Simulation summary

optB88-vdW//rev-vdW-DF2 predicts that the dissociation of SiH2I2* into SiH2I* and I* on the Si-terminated (112) surface of tetragonal MoSi2 precovered with 5.6 I atoms/nm² (1.24 nm² of surface per periodic cell) (remark: the same calculation in rev-vdW-DF2 missed its lab check on clean surfaces' barriers; the barrier may be far too high, as the path may not begin at the reactant's lowest pose; the surface itself rearranges; the layer rearranges into a higher form than its reference, and a lower one may exist; the search may have missed a lower arrangement of the layer; it binds differently on the clean surface) has a transition-state destabilization relative to the clean surface, both energies referenced to the gas (positive = less stable) of 1.23 eV.
HISS gives Sn at a substitutional site paired with N at a substitutional site (SnGe–NGe) in alpha-Ge (spin magnetic moments of 0 and 1 μB in charge states +1 and 0, respectively) (remark: such barriers missed their lab check, and real ones can be far lower) a nonradiative electron capture barrier in the Marcus approximation, charge state +1 before capture of 1.41 eV, a classical activation energy for hole capture at charge 0, from the CC diagram of 1.72 eV and a Marcus-theory energy barrier to hole capture, initial charge 0 of 2.20 eV.
PBE0-D3(BJ) on r2SCAN+rVV10 geometries gives the reaction Al-O + H2 → Al-H + H-O of one molecule with one Al-O bond in amorphous LaAlO3 (at one 1.76 Å bond picked for a low transition state, with the attacked Al bonded to 4 O, and the leaving O to 1 Al and 3 La at angles of 84°, 123° and 131° to the bond) (remark: a learned potential made the glass; the attacked bond doesn't fully break) a computed product-state energy gap of the cell at the Gamma point of 5.74 eV.
DD-RSH-CAM gives Rh replacing Cd (RhCd) in wurtzite CdS (P63mc) (remark: a charge may not be stable) a highest thermodynamically stable charge state of 2 e and a lowest stable charge state q of -1 e.
harmonic transition-state theory on r2SCAN+rVV10//rev-vdW-DF2 predicts that the reaction Ir(C2H4)2(acac)* → Ir(C2H4)2* + acac* on Ir(211) precovered with 2.2 Si per nm² (1.82 nm² cell, acac: acetylacetonate) (remark: the same calculation in rev-vdW-DF2 missed its lab check on clean surfaces' barriers; an adsorbed state may be short-lived; may be too fast, as any rise to the separated fragments isn't counted) has a log₁₀ of the forward rate constant kf (s⁻¹) at 200 °C of 7.2, a log₁₀ of the forward rate constant kf (s⁻¹) at 300 °C of 8.3 and a log₁₀ of the forward rate constant kf (s⁻¹) at 400 °C of 9.0.
ωB97X-D3(BJ) predicts that an intermediate minimum on the potential energy surface for the gas-phase ligand exchange Sn(CH3)Cl + Al(CH3)3 → Sn(CH3)2 + Al(CH3)2Cl (spin singlet, original and newly formed bonds coexisting) has a relative entropy at 298 K and 1 bar (vs. separated reactants) of -180.6 J/(mol K) and a Hirshfeld group charge Q of the atoms originating from the first reactant of 0.05 e.
RPBE//r2SCAN+rVV10 gives the reaction O-ZnCl* + H2O → O-Zn(OH)* + HCl (co-reactant's ligand exchange; following O-H* + ZnCl2 → O-ZnCl* + HCl; the grafted Zn is bonded to one O and one OH of the surface) on hydroxylated wurtzite ZnO (0001) bearing 5.6 bridging OH/nm² (calculated in a cell of 1.08 square nanometers) (remark: not checked against measurements; the polar slab has an unscreened field; the reference surface relaxed to a lower form; the surface rearranged as it relaxed) a ΔE from infinitely separated reactants to infinitely separated products for the best of the sites tested of 0.88 eV.
PBE0-D3(BJ) on r2SCAN+rVV10 geometries predicts that the reaction Si-O + CH3OH → Si-OCH3 + H-O of one molecule with one Si-O bond in amorphous Zn2SiO4 (at one 1.58 Å bond picked for a low transition state, with the attacked Si bonded to 4 O, and the leaving O to 1 Si and 1 Zn at an angle of 136° to the bond) (remark: a learned potential made the glass; the attacked bond doesn't fully break) has a computed product-state energy gap of the cell at the Gamma point of 4.77 eV.
ωB97M-V//r2SCAN+rVV10 predicts that the etch reaction ScF3(s) + iPrOH(g) → ScF2(OiPr)(g) + HF(g) of crystalline ScF3 (Pm-3m) (remark: only r2SCAN+rVV10 has a lab check's verdict) has a total reaction energy per atom removed of 4.26 eV.
CCSD(T)//ωB97X-D3(BJ) predicts that the gas-phase dissociative ionization e⁻ + Mo(NtBu)Cl → MoCl⁺ + NtBu + 2 e⁻ (remark: not checked against measurements; a large triples correction) has a 0 K thermochemical limit for the reaction of 13.13 eV.
r2SCAN gives an extra Pt atom in amorphous Al2O3 (charge +2, Fermi level at mid-gap, mean over cells' lowest sites) (remark: not checked against measurements; a learned potential made the glass) a dissolution energy relative to bulk Pt of 3.95 eV and a solution energy relative to a free Pt atom of -1.72 eV.
ωB97M-V//ωB97X-D3(BJ) predicts that the gas-phase ligand exchange Pt(CH2CHCH2)2 + Si2H6 → PtH(CH2CHCH2) + CH2CHCH2SiH2SiH3 (remark: not checked against measurements; a lower saddle may exist) has a singlet TS enthalpy at 298 K with respect to the isolated reactants (step 1 of 2) of 18.3 kJ mol⁻¹.
r2SCAN gives Ga_Al near the Al2O3/GaN(0001) interface (1.7 Å into the amorphous Al2O3 from interface 1, the Ga face, (0001), of GaN against Al2O3, at a site bonded to 5 O, Fermi level at the VBM of GaN, against α-Ga and fcc Al) (remark: one site in one model; includes a wider rearrangement of the stack; not checked against measurements) an E^f (q = 0) of 2.57 eV.
LAK on r2SCAN geometries gives an O atom (bonded to 2 In and 2 Zn; 2.60 Å from the defect) at an O vacancy (charge +2; the missing O was bonded to 3 In and 1 Zn; nearest metals Zn at 1.8 Å, In at 2.5 Å, In at 2.7 Å, In at 2.7 Å and Zn at 3.0 Å) in amorphous In-Zn mixed oxide with a molar In-to-Zn ratio of 1:1 (remark: such values missed their lab check; a learned potential made the glass; includes a lasting rearrangement of the glass) a ¹⁷O quadrupolar coupling constant C_Q of -1.64 MHz.
HSE06-D3(BJ)//r2SCAN+rVV10 gives the reaction N-H* + Mg(EtCp)2 → N-Mg(EtCp)* + EtCpH (first ligand exchange) on β-Si3N4(0001) with 6.0 NH2 and 6.0 NH per nm² (1.50 nm² cell) (remark: r2SCAN+rVV10 missed its lab check on barriers; includes a rearrangement after desorption) an overall kinetic barrier (largest E_later − E_earlier over all pairs of states, counting desorption) of 1.36 eV.
HSE06 (partly with r2SCAN force constants) + T-matrix predicts that Cl on C's site in 3C-SiC (F-43m) (charge +3) (remark: not checked against measurements; the defect's scattering is probably a little low; a charged defect's resonance can depend on the cell's size; from a small supercell, whose images affect the defect strongly) has a lowest resonance frequency of phonon scattering from scattering phase shifts, sharp and broad resonances alike of 7.0 THz.